Simulation summary

1. W2Ir3B5 (Imm2): r²SCAN real part of the relative permittivity at 633 nm 3.6, imaginary relative permittivity (2nk) at 633 nm 23
2. Sr3Pd2Ag2Ge4 (Immm): r²SCAN real part of the relative permittivity at 633 nm -4.5, imaginary relative permittivity (2nk) at 633 nm 11
3. ZnGa4 (P-42_1c): r²SCAN real part of the relative permittivity at 633 nm -46, imaginary relative permittivity (2nk) at 633 nm 27
4. Ca2Mg3Rh2 (C2/m): r²SCAN real part of the relative permittivity at 633 nm -6.9, imaginary relative permittivity (2nk) at 633 nm 12
5. Sr2Mg15Ag2 (R-3m): r²SCAN real part of the relative permittivity at 633 nm -20, imaginary relative permittivity (2nk) at 633 nm 15
6. Dy4RhIn (F-43m): r²SCAN real part of the relative permittivity at 633 nm 3.5, imaginary relative permittivity (2nk) at 633 nm 15
7. MgIr2Al (P4/mmm): r²SCAN real part of the relative permittivity at 633 nm 1.6, imaginary relative permittivity (2nk) at 633 nm 12
8. Sr5ZnGa4 (P4/mmm): r²SCAN real part of the relative permittivity at 633 nm -8.6, imaginary relative permittivity (2nk) at 633 nm 11
9. Hf3In4 (P4/mbm): r²SCAN real part of the relative permittivity at 633 nm 6.1, imaginary relative permittivity (2nk) at 633 nm 25
10. Pd2AuTe4 (C2/m): r2SCAN+rVV10 real part of the relative permittivity at 633 nm -14, imaginary relative permittivity (2nk) at 633 nm 16
11. YRh4Ge6 (I-42m): r²SCAN real part of the relative permittivity at 633 nm 18, imaginary relative permittivity (2nk) at 633 nm 20
12. SrCu4Sn2 (I4/mcm): r²SCAN real part of the relative permittivity at 633 nm 5.1, imaginary relative permittivity (2nk) at 633 nm 18
13. SrAuZn11 (C2/m): r²SCAN real part of the relative permittivity at 633 nm -17, imaginary relative permittivity (2nk) at 633 nm 26
14. WCrB2 (Amm2): r²SCAN real part of the relative permittivity at 633 nm 1.3, imaginary relative permittivity (2nk) at 633 nm 23
15. LaAu2Ga2 (I4/mmm): r²SCAN real part of the relative permittivity at 633 nm -3.5, imaginary relative permittivity (2nk) at 633 nm 15
16. ScHfSi2 (Amm2): r²SCAN real part of the relative permittivity at 633 nm 6.1, imaginary relative permittivity (2nk) at 633 nm 17
17. TiIrSn (F-43m): r²SCAN real part of the relative permittivity at 633 nm 21, imaginary relative permittivity (2nk) at 633 nm 31
18. MnNiPdAl (F-43m): r²SCAN real part of the relative permittivity at 633 nm -1.7, imaginary relative permittivity (2nk) at 633 nm 10
19. La2PSe (Pmmn): r2SCAN+rVV10 real part of the relative permittivity at 633 nm 4.8, imaginary relative permittivity (2nk) at 633 nm 1.1
20. Ga17Al12 (I-43m): r²SCAN real part of the relative permittivity at 633 nm -60, imaginary relative permittivity (2nk) at 633 nm 21
21. YSc4In15 (P4/mmm): r²SCAN real part of the relative permittivity at 633 nm -17, imaginary relative permittivity (2nk) at 633 nm 29
22. SrCu2BS4 (I-42m): r²SCAN real part of the relative permittivity at 633 nm 3.6, imaginary relative permittivity (2nk) at 633 nm 1.7
23. HfZrPt (P4/mmm): r²SCAN real part of the relative permittivity at 633 nm -0.41, imaginary relative permittivity (2nk) at 633 nm 31
24. MgNb2Ir3 (P4/mmm): r²SCAN real part of the relative permittivity at 633 nm 7.1, imaginary relative permittivity (2nk) at 633 nm 26